First-principles data

| Formula | Case | Functional | Remark | Net spin on the atom (in its Voronoi cell) [electrons] |
|---|---|---|---|---|
| silicon | C$_{\mathrm{i}}$-F$_{\mathrm{i}}$ complex, charge 0, spin 1/2, about Cs symmetry, nucleus: Si with 1 F at 1.66 Å, 1 C at 1.79 Å and 2 Si at 2.31 Å, 1.79 Å from the atom with the most spin | r2SCAN on HSE06 geometries | sensitive to the k-mesh | 0.006 |